Computed values

formula, case, method, remark, result
a-In–Ga–Zn–O with cation ratio In:Ga:Zn = 1:3:6, "mean spectrum of 8 random O atoms, pristine structure from quench run 4, 1 eV line broadening, absolute energy scale set by the measured peak of ZnO", r²SCAN with half a core hole, not checked against measurements; a learned potential made the glass, peak cross-section of the O K-edge absorption (the only peak) 1.07 Mb
low-density amorphous InGaZnO4 (5.53 g/cm³), "O atom (neighbours Ga at 1.80 Å (which has 4 O), Zn at 2.06 Å (4 O), In at 2.17 Å (6 O)), pristine structure from quench run 1, 1 eV line broadening, absolute energy scale set by the measured peak of ZnO", r²SCAN with a full core hole, not checked against measurements; a learned potential made the glass, peak cross-section of the O K-edge absorption (1st of 3 peaks) 1.05 Mb; peak cross-section of the O K-edge absorption (2nd of 3 peaks) 0.56 Mb; peak cross-section of the O K-edge absorption (3rd of 3 peaks) 0.45 Mb
amorphous ternary oxide containing indium and zinc in a mole ratio of 1 to 3, "O atom (neighbours Zn at 1.87 Å (which has 4 O), Zn at 1.96 Å (4 O), In at 2.03 Å (5 O)), pristine structure from quench run 3, 1 eV line broadening, absolute energy scale set by the measured peak of ZnO", LAK with a full core hole on r²SCAN geometries, not checked against measurements; a learned potential made the glass, peak cross-section of the O K-edge absorption (1st of 3 peaks) 0.78 Mb; peak cross-section of the O K-edge absorption (2nd of 3 peaks) 0.70 Mb; peak cross-section of the O K-edge absorption (3rd of 3 peaks) 0.49 Mb
a-In–Ga–Zn–O with cation ratio In:Ga:Zn = 2:1:1, "O atom (neighbours Ga at 1.89 Å (which has 4 O), In at 2.07 Å (4 O), In at 2.30 Å (6 O); 2.07 Å from the defect) at an O vacancy (charge +2; the missing O was bonded to 4 In; nearest metals In at 2.1 Å, In at 2.2 Å, In at 2.6 Å, In at 2.9 Å and In at 3.5 Å), broadening of 1 eV, energy axis shifted so the ZnO peak matches experiment", LAK with a full core hole on r²SCAN geometries, not checked against measurements; a learned potential made the glass, peak cross-section of the O K-edge absorption (1st of 3 peaks) 1.07 Mb; peak cross-section of the O K-edge absorption (2nd of 3 peaks) 0.63 Mb; peak cross-section of the O K-edge absorption (3rd of 3 peaks) 0.66 Mb